Calculated properties

We ran ωB97X-D3(BJ) on the gas-phase protolysis PtF6 + HN(CH3)2 → Pt(N(CH3)2)F5 + HF and found that its r_H–F (new bond in product 2) is 0.93 Å and its BO_Mayer(H–F) of the new bond in product 2 is 0.97.
When an intermediate in the gas-phase protonolysis reaction RhClF5 + HCl → RhCl2F4 + HF (quartet, whose only reacting bonds are the old Rh-F and the new H-F, off the path) is calculated with ωB97X-D3(BJ), the H-F bond distance (bond that forms during the reaction) is 0.97 Å and the Mayer bond order of the H–F bond formed in the reaction is 0.80.